[CCSD(T)//PBE0-D3(BJ)] gas-phase reaction GaCl2I → GaCl2 + I (remark: not checked against measurements): bond dissociation enthalpy at 298 K = 286.3 kJ mol⁻¹
[CCSD(T)//PBE0-D3(BJ)] gas-phase reaction Zn(OMe)2 → Zn(OMe) + OMe (remark: not checked against measurements): bond dissociation enthalpy at 298 K = 358.7 kJ mol⁻¹
[PBE0-D3(BJ)] gas-phase reaction ZrCl(NMe2)3 → ZrCl(NMe2)2 + NMe2 (remark: not checked against measurements): bond dissociation enthalpy at 298 K = 361.1 kJ mol⁻¹, ΔS(298 K, 1 bar) for the reaction = 196 J/(mol K)
[ωB97M-V//PBE0-D3(BJ)] the gas-phase reaction PCl2(NEtMe) → PCl2 + NEtMe (remark: not checked against measurements): bond dissociation enthalpy at 298 K = 305.3 kJ mol⁻¹, reaction Gibbs energy, Δ_rG, at T = 298 K and p = 1 bar = 248 kJ mol⁻¹, reaction Gibbs energy, Δ_rG, at T = 500 K and p = 1 bar = 209 kJ mol⁻¹, reaction Gibbs energy, Δ_rG, at T = 700 K and p = 1 bar = 171 kJ mol⁻¹
[PBE0-D3(BJ)] gas-phase reaction Cr(CO)5(CNMe) → Cr(CO)5 + CNMe, CNMe: methyl isocyanide (remark: this method missed its lab check): bond dissociation enthalpy at 298 K = 198.2 kJ mol⁻¹, ΔS(298 K, 1 bar) for the reaction = 160 J/(mol K)
[ωB97M(2)//PBE0-D3(BJ)] gas-phase reaction GeCl3(NiPr2) → GeCl3 + NiPr2 (remark: not checked against measurements): bond dissociation enthalpy at 298 K = 307.7 kJ mol⁻¹
[ωB97M(2)//PBE0-D3(BJ)] gas-phase reaction TiCp2Br2 → TiCp2Br + Br: bond dissociation enthalpy at 298 K = 267.3 kJ mol⁻¹
[r²SCAN-D4//PBE0-D3(BJ)] gas-phase reaction MoCp(allyl)(CO)2 → MoCp(CO)2 + allyl (remark: not checked against measurements; a ground state's spin is unsure): bond dissociation enthalpy at 298 K = 314.6 kJ mol⁻¹
[ωB97M-V//PBE0-D3(BJ)] the gas-phase reaction As(iBu)Cl2 → AsCl2 + iBu: bond dissociation enthalpy at 298 K = 256.7 kJ mol⁻¹, reaction Gibbs energy, Δ_rG, at T = 298 K and p = 1 bar = 200 kJ mol⁻¹, reaction Gibbs energy, Δ_rG, at T = 500 K and p = 1 bar = 159 kJ mol⁻¹, reaction Gibbs energy, Δ_rG, at T = 700 K and p = 1 bar = 119 kJ mol⁻¹
[r²SCAN-D4//PBE0-D3(BJ)] the gas-phase reaction YCp3(NCMe) → YCp3 + MeCN, NCMe: acetonitrile (remark: not checked against measurements): bond dissociation enthalpy at 298 K = 66.1 kJ mol⁻¹
[ωB97M(2)//PBE0-D3(BJ)] gas-phase reaction WI → W + I (remark: a ground state's spin is unsure): bond dissociation enthalpy at 298 K = 289.4 kJ mol⁻¹
[PBE0-D3(BJ)] gas-phase reaction ZnH(NHtBu) → ZnH + NHtBu (remark: not checked against measurements): bond dissociation enthalpy at 298 K = 313.3 kJ mol⁻¹, ΔS(298 K, 1 bar) for the reaction = 157 J/(mol K)
[r²SCAN-D4//PBE0-D3(BJ)] gas-phase reaction BMe2(OSiH3) → BMe(OSiH3) + Me (remark: not checked against measurements): bond dissociation enthalpy at 298 K = 397.2 kJ mol⁻¹
[r²SCAN-D4//PBE0-D3(BJ)] the gas-phase reaction TeH(hmds) → TeH + hmds, hmds: bis(trimethylsilyl)amido (remark: not checked against measurements; spin-orbit coupling is treated only roughly): bond dissociation enthalpy at 298 K = 203.7 kJ mol⁻¹
[PBE0-D3(BJ)] gas-phase reaction Ru(CO)4(NCMe) → Ru(CO)4 + MeCN, NCMe: acetonitrile (remark: this method missed its lab check): bond dissociation enthalpy at 298 K = 88.5 kJ mol⁻¹, ΔS(298 K, 1 bar) for the reaction = 153 J/(mol K)
[CCSD(T)//PBE0-D3(BJ)] gas-phase reaction GaPhCl2 → GaCl2 + Ph (remark: not checked against measurements): bond dissociation enthalpy at 298 K = 367.3 kJ mol⁻¹
[CCSD(T)//PBE0-D3(BJ)] gas-phase reaction MnCp(CO)2(N2) → MnCp(CO)2 + N2 (remark: a ground state's spin is unsure): bond dissociation enthalpy at 298 K = 117.2 kJ mol⁻¹
[ωB97M-V//PBE0-D3(BJ)] gas-phase reaction AlCl2(OtBu) → AlCl(OtBu) + Cl (remark: not checked against measurements): bond dissociation enthalpy at 298 K = 498.5 kJ mol⁻¹, reaction Gibbs energy, Δ_rG, at T = 298 K and p = 1 bar = 457 kJ mol⁻¹, reaction Gibbs energy, Δ_rG, at T = 500 K and p = 1 bar = 429 kJ mol⁻¹, reaction Gibbs energy, Δ_rG, at T = 700 K and p = 1 bar = 401 kJ mol⁻¹
[ωB97M(2)//PBE0-D3(BJ)] gas-phase reaction Fe(CO)4(thf) → Fe(CO)4 + THF, thf: tetrahydrofuran (remark: this method missed its lab check; far from the other functionals; a ground state's spin is unsure): bond dissociation enthalpy at 298 K = 143.4 kJ mol⁻¹
[r²SCAN-D4//PBE0-D3(BJ)] gas-phase reaction Zr(NMe2)3(OMe) → Zr(NMe2)3 + OMe (remark: not checked against measurements): bond dissociation enthalpy at 298 K = 453.1 kJ mol⁻¹
[r²SCAN-D4//PBE0-D3(BJ)] gas-phase reaction TiCl3(NEt2) → TiCl2(NEt2) + Cl: bond dissociation enthalpy at 298 K = 430.5 kJ mol⁻¹
[CCSD(T)//PBE0-D3(BJ)] gas-phase reaction BH3(OH2) → BH3 + H2O: bond dissociation enthalpy at 298 K = 46.4 kJ mol⁻¹
[CCSD(T)//PBE0-D3(BJ)] gas-phase reaction GeCl3(OSiH3) → GeCl3 + OSiH3 (remark: not checked against measurements): bond dissociation enthalpy at 298 K = 437.0 kJ mol⁻¹
[CCSD(T)//PBE0-D3(BJ)] the gas-phase reaction SiCl3(NHiPr) → SiCl3 + NHiPr (remark: not checked against measurements): bond dissociation enthalpy at 298 K = 443.3 kJ mol⁻¹